{"formula": "free-standing α-Al2O3(01-12) slab (corundum, R-3c) with 8 cation layers", "case": "indexed on a 4.8 × 4.8 × 13.0 Å cell, with 1 × (3 O replaced by 2 N) on each face per 24 Å² cell", "xc": "r²SCAN+rVV10", "remark": "not checked against measurements", "surface stress along the cell's 4.75 Å edge (positive if tensile) [N/m]": -0.52, "surface stress perpendicular to the cell's 4.75 Å edge (positive if tensile) [N/m]": -0.58, "magnitude of the shear surface stress along the cell's 4.75 Å edge [N/m]": 0.00}